Calculated properties

Lu3BiO3 (space group C2/m); r2SCAN; rms displacement along one axis at 0 K (Lu) 0.032 Å; rms displacement along one axis at 0 K (Bi) 0.033 Å; rms displacement along one axis at 0 K (O) 0.058 Å
Sr3BiAlO6 (space group P21/c); r2SCAN; rms displacement along one axis at 0 K (Sr) 0.038 Å; rms displacement along one axis at 0 K (Bi) 0.032 Å; rms displacement along one axis at 0 K (Al) 0.042 Å; rms displacement along one axis at 0 K (O) 0.059 Å
AgP15 (space group P-1); r²SCAN+rVV10; rms displacement along one axis at 0 K (Ag) 0.051 Å; rms displacement along one axis at 0 K (P) 0.053 Å
Zr2Co2In (space group P4/mbm); r2SCAN; rms displacement along one axis at 0 K (Zr) 0.037 Å; rms displacement along one axis at 0 K (Co) 0.043 Å; rms displacement along one axis at 0 K (In) 0.037 Å
Zn2SiTe4 (space group I-42m); r²SCAN+rVV10; rms displacement along one axis at 0 K (Zn) 0.050 Å; rms displacement along one axis at 0 K (Si) 0.051 Å; rms displacement along one axis at 0 K (Te) 0.041 Å
Ca2InRhO6 (space group P21/c); r2SCAN; rms displacement along one axis at 0 K (Ca) 0.049 Å; rms displacement along one axis at 0 K (In) 0.033 Å; rms displacement along one axis at 0 K (Rh) 0.030 Å; rms displacement along one axis at 0 K (O) 0.058 Å
SrCaZnP2 (space group Cmc21); r2SCAN; rms displacement along one axis at 0 K (Sr) 0.045 Å; rms displacement along one axis at 0 K (Ca) 0.050 Å; rms displacement along one axis at 0 K (Zn) 0.048 Å; rms displacement along one axis at 0 K (P) 0.051 Å
ordered Mg0.75Zn0.25Se (space group P-43m); r²SCAN+rVV10; rms displacement along one axis at 0 K (Mg) 0.060 Å; rms displacement along one axis at 0 K (Zn) 0.050 Å; rms displacement along one axis at 0 K (Se) 0.045 Å
Cd4Be3Si3O12S (space group P-43n); r2SCAN; rms displacement along one axis at 0 K (Cd) 0.040 Å; rms displacement along one axis at 0 K (Be) 0.058 Å; rms displacement along one axis at 0 K (Si) 0.041 Å; rms displacement along one axis at 0 K (O) 0.056 Å; rms displacement along one axis at 0 K (S) 0.050 Å
Zn2HfO4 (space group C2/m); r2SCAN; rms displacement along one axis at 0 K (Zn) 0.043 Å; rms displacement along one axis at 0 K (Hf) 0.029 Å; rms displacement along one axis at 0 K (O) 0.055 Å
HP-potassium triborate; r2SCAN; rms displacement along one axis at 0 K (K) 0.063 Å; rms displacement along one axis at 0 K (B) 0.051 Å; rms displacement along one axis at 0 K (O) 0.054 Å
CaLaFeTiO6 (space group Pc); r²SCAN+U; rms displacement along one axis at 0 K (Ca) 0.050 Å; rms displacement along one axis at 0 K (La) 0.034 Å; rms displacement along one axis at 0 K (Fe) 0.038 Å; rms displacement along one axis at 0 K (Ti) 0.038 Å; rms displacement along one axis at 0 K (O) 0.057 Å
KYbSiS4 (space group P21); r2SCAN; rms displacement along one axis at 0 K (K) 0.072 Å; rms displacement along one axis at 0 K (Yb) 0.037 Å; rms displacement along one axis at 0 K (Si) 0.050 Å; rms displacement along one axis at 0 K (S) 0.056 Å
B1 rubidium chloride; r²SCAN+rVV10; rms displacement along one axis at 0 K (Rb) 0.056 Å; rms displacement along one axis at 0 K (Cl) 0.068 Å
half-Heusler HfRhSb (space group F-43m); r2SCAN; rms displacement along one axis at 0 K (Hf) 0.029 Å; rms displacement along one axis at 0 K (Rh) 0.033 Å; rms displacement along one axis at 0 K (Sb) 0.032 Å
Ca3Mn2Si4O14 (space group C2/c); r²SCAN+U; rms displacement along one axis at 0 K (Ca) 0.051 Å; rms displacement along one axis at 0 K (Mn) 0.039 Å; rms displacement along one axis at 0 K (Si) 0.042 Å; rms displacement along one axis at 0 K (O) 0.057 Å